amorphous InZnO_x (In/Zn = 2/1), Zn atom (bonded to 4 O; 2.77 Å from the defect) at interstitial H (charge -1; as a hydroxyl; nearest metals Zn at 2.4 Å, In at 2.6 Å, In at 2.7 Å, Zn at 2.8 Å and In at 2.9 Å) | HSE06 on r²SCAN geometries (remark: such values missed their lab check; a learned potential made the glass; it may ionize in a larger cell; metals trap two of the electrons, and in HSE06 such forms are almost never as stable as charge +1; includes a lasting rearrangement of the glass) | C_Q (e²qQ/h) of ⁶⁷Zn 23.1 MHz
amorphous InZnO_x (In/Zn = 1/1), Zn atom (bonded to 5 O; 3.72 Å from the defect) at an O vacancy (charge +2; the missing O was bonded to 3 In and 1 Zn; nearest metals In at 2.0 Å, Zn at 2.2 Å, In at 2.4 Å, In at 2.5 Å and In at 3.5 Å) | r2SCAN meta-GGA (remark: such values missed their lab check; a learned potential made the glass) | C_Q (e²qQ/h) of ⁶⁷Zn -28.4 MHz | quadrupolar asymmetry parameter η_Q 0.64
amorphous InZnO_x (In/Zn = 1/2), Zn atom (bonded to 4 O; 2.27 Å from the defect) at interstitial H (charge +1; as a hydroxyl; nearest metals Zn at 2.3 Å, Zn at 2.4 Å, Zn at 2.5 Å, In at 2.6 Å and Zn at 2.7 Å) | r2SCAN meta-GGA (remark: such values missed their lab check; a learned potential made the glass; includes a lasting rearrangement of the glass) | C_Q (e²qQ/h) of ⁶⁷Zn 30.7 MHz | quadrupolar asymmetry parameter η_Q 0.44
amorphous In-Ga-Zn-O (In:Ga:Zn = 2:1:2), Zn atom (bonded to 4 O; 3.77 Å from the defect) at interstitial H (charge +1; as a hydroxyl; nearest metals Zn at 2.4 Å, Zn at 2.5 Å, Zn at 2.5 Å, In at 2.6 Å and In at 3.0 Å) | LAK on r²SCAN geometries (remark: such values missed their lab check; a learned potential made the glass; includes a lasting rearrangement of the glass) | C_Q (e²qQ/h) of ⁶⁷Zn 21.2 MHz
a-InGaZnO4 (cooling rate 3 K/ps), Zn atom (bonded to 4 O at 1.93 to 2.01 Å), defect-free, quenched sample 6 | LAK on r²SCAN geometries (remark: such values missed their lab check; a learned potential made the glass) | C_Q (e²qQ/h) of ⁶⁷Zn 13.1 MHz
amorphous Ga-Zn oxide (Ga:Zn = 1:2), Zn atom (bonded to 4 O; 3.76 Å from the defect) at an O vacancy (charge +2; the missing O was bonded to 1 Ga and 3 Zn; nearest metals Zn at 2.1 Å, Zn at 2.3 Å, Zn at 2.5 Å, Ga at 3.1 Å and Zn at 3.3 Å) | LAK on r²SCAN geometries (remark: such values missed their lab check; a learned potential made the glass; includes a lasting rearrangement of the glass) | C_Q (e²qQ/h) of ⁶⁷Zn -11.6 MHz
amorphous GaZnO_x (Ga/Zn = 1/1), Zn atom (bonded to 3 O at 1.88 to 1.93 Å), defect-free, quenched sample 3 | r²SCAN with semicore states (remark: such values missed their lab check; a learned potential made the glass) | C_Q (e²qQ/h) of ⁶⁷Zn 54.8 MHz
amorphous InZnO_x (In/Zn = 1/5), Zn atom (bonded to 4 O; 3.59 Å from the defect) (the lower in coupling of 2 such) at an O vacancy (charge +2; the missing O was bonded to 1 In and 3 Zn; nearest metals Zn at 2.4 Å, Zn at 2.5 Å, Zn at 2.7 Å, Zn at 3.1 Å and In at 3.1 Å) | r2SCAN meta-GGA (remark: such values missed their lab check; a learned potential made the glass; includes a lasting rearrangement of the glass) | C_Q (e²qQ/h) of ⁶⁷Zn 13.3 MHz | quadrupolar asymmetry parameter η_Q 0.75